{"formula": "SeS", "sg": "P212121", "xc": "r²SCAN+rVV10", "ΔHf [eV/atom]": 0.06}
{"formula": "Ta7Mo", "sg": "R-3m", "xc": "r²SCAN", "ΔHf [eV/atom]": -0.04}
{"formula": "CsH3PO3F", "sg": "No. 14", "xc": "r²SCAN+rVV10", "ΔHf [eV/atom]": -1.81}
{"formula": "EuGd2BeO5", "sg": "No. 14", "xc": "r²SCAN", "ΔHf [eV/atom]": -3.42}
{"formula": "Fe2Pd4Pt3", "sg": "No. 12", "xc": "r²SCAN", "ΔHf [eV/atom]": -0.18}
{"formula": "AgAu4Zn5", "sg": "P4/mmm", "xc": "r²SCAN", "ΔHf [eV/atom]": -0.18}
{"formula": "Sc6PS5", "sg": "No. 12", "xc": "r²SCAN", "ΔHf [eV/atom]": -2.07}
{"formula": "BaAg3Si", "sg": "No. 129", "xc": "r²SCAN", "ΔHf [eV/atom]": -0.23}
{"formula": "Tl2AgCaCl5", "sg": "No. 36", "xc": "r²SCAN+rVV10", "ΔHf [eV/atom]": -1.62}
{"formula": "SrCuF6", "sg": "No. 2", "xc": "r²SCAN", "ΔHf [eV/atom]": -2.43}
{"formula": "Ti2Zn3Ga", "sg": "No. 25", "xc": "r²SCAN", "ΔHf [eV/atom]": -0.32}
{"formula": "BiSb7", "sg": "No. 6", "xc": "r²SCAN+rVV10", "ΔHf [eV/atom]": 0.00}
{"formula": "CsTbMgTe3", "sg": "No. 63", "xc": "r²SCAN+rVV10", "ΔHf [eV/atom]": -1.47}
{"formula": "SrRuSn2", "sg": "No. 11", "xc": "r²SCAN", "ΔHf [eV/atom]": -0.41}
{"formula": "Ti5Ga6", "sg": "No. 71", "xc": "r²SCAN", "ΔHf [eV/atom]": -0.42}
{"formula": "CsAgIn2Br8", "sg": "No. 147", "xc": "r²SCAN+rVV10", "ΔHf [eV/atom]": -1.09}
{"formula": "NaYCdF6", "sg": "P3", "xc": "r²SCAN", "ΔHf [eV/atom]": -3.50}
{"formula": "CaAg5Ga2", "sg": "No. 71", "xc": "r²SCAN", "ΔHf [eV/atom]": -0.14}
{"formula": "Mg2B24C", "sg": "P-4n2", "xc": "r²SCAN", "ΔHf [eV/atom]": -0.16}
{"formula": "Mg6IrZn12", "sg": "No. 148", "xc": "r²SCAN", "ΔHf [eV/atom]": -0.14}
{"formula": "Rb2NaInP2", "sg": "No. 72", "xc": "r²SCAN+rVV10", "ΔHf [eV/atom]": -0.58}
{"formula": "Ca4PdN2", "sg": "No. 63", "xc": "r²SCAN", "ΔHf [eV/atom]": -0.81}
{"formula": "MgAmSi2O6", "sg": "No. 15", "xc": "r²SCAN", "ΔHf [eV/atom]": -3.05}
{"formula": "GdY2Mg3ZnGa2", "sg": "No. 38", "xc": "r²SCAN", "ΔHf [eV/atom]": -0.50}
{"formula": "Sr2NiSn6", "sg": "No. 38", "xc": "r²SCAN", "ΔHf [eV/atom]": -0.40}
{"formula": "LaCoSb3", "sg": "Pbcm", "xc": "r²SCAN", "ΔHf [eV/atom]": -0.63}
{"formula": "Ba3Sb2O", "sg": "No. 63", "xc": "r²SCAN+rVV10", "ΔHf [eV/atom]": -1.73}
{"formula": "BaPt3", "sg": "No. 166", "xc": "r²SCAN", "ΔHf [eV/atom]": -0.71}
{"formula": "CaPt4Zn8", "sg": "No. 139", "xc": "r²SCAN", "ΔHf [eV/atom]": -0.55}
{"formula": "Ni5PtAl2", "sg": "No. 55", "xc": "r²SCAN", "ΔHf [eV/atom]": -0.50}
{"formula": "K2Pd3US6", "sg": "Fmmm", "xc": "r²SCAN", "ΔHf [eV/atom]": -1.13}
{"formula": "NbFe2B4", "sg": "Immm", "xc": "r²SCAN", "ΔHf [eV/atom]": -0.45}